Computed values

Compound	Symmetry	System	Method	Remark	Result
Co2 Ir1 Rh1	Pmm2	-	PBE	-	density 13.54 g/cc; average nearest-neighbour interatomic distance 2.577 Å; lattice parameter a 2.667 Å; unit cell dimension b 4.203 Å; length of lattice vector c 4.518 Å; average distance from Co to its 12 nearest neighbors 2.612 Å
Pb1 Se1 Sn1 Te1	R3m	(11-20) facet, 8.7 Å thin film	PBEsol	-	CBM depth below vacuum 3.90 eV
Al1 Cu2 In1 O4	P-3m1	(11-20) facet, 7.8 Å thin film	r2SCAN	-	CBM depth below vacuum 3.94 eV
Al1 Ga2 In1 N6 Y2	P1	neutral Va_Y defect (site 1 of 2), 36-atom supercell, elemental reference states	r2SCAN	doubtful: it includes the strain energy of another functional's geometry	E_form 8.97 eV
Al4 Ga1 P5	I-4	(100) facet, 13.0 Å thin film	PBEsol	-	CBM depth below vacuum 4.77 eV
In1 N4 Sb1 Sr2	C2/m	-	WC	doubtful: it includes the strain energy of another functional's geometry	ΔE_f -0.50 eV atom⁻¹
Ga1 In2 S4	P3m1	-	PBE+D3(BJ)	-	ΔE_f -0.60 eV atom⁻¹
Ge1 Pt2 Si1	Pmc21	(010) facet, 18.1 Å thin film	PBEsol	-	surface energy γ 1.96 J/m²
MnCoSn2	Fm-3m	-	LDA (VWN)	not the ground state	average DOS within approximately ±0.4 eV of the Fermi level 1.306 states/eV per atom; spin polarization near the Fermi level -27.06 %; largest on-site spin moment 2.170 μB
Ag2 Cu1 Sn1	P21/m	-	r2SCAN	-	ΔE_f 0.06 eV atom⁻¹
Al2 Cu1	Pmmm	neutral Cu_Al defect (next to 8 Al and 4 Cu), periodic cell with 36 atoms	r2SCAN+D4	-	average DOS within approximately ±0.4 eV of the Fermi level 0.310 states/eV per atom
nickel germanide	R-3m	(11-20) facet, 5.6 Å thin film	LDA	-	surface energy γ 1.13 J/m²
Mo1 Se4 Ta1	C2/m	nanosheet, 1 ML	PBE+D3(BJ)	-	average nearest-neighbour interatomic distance 2.560 Å; out-of-plane distance between the outermost atoms 3.355 Å; lattice parameter a 3.367 Å; unit cell dimension b 5.838 Å
S2 Se2 Ta1 Ti1	C2/m	nanosheet, layer count 2	LDA	-	WF 5.37 eV
2H-silicon carbide	-	B_C defect, +1.5% (0001) epitaxial strain, dopant fraction 1/18	PBE	-	ΔE_sub 2.08 eV
chromium phosphide	-	(001) surface slab, around 9 angstroms thick, outermost phosphorus swapped out for arsenic	PBE	doubtful	magnetic moment per atom 0.43 μB per atom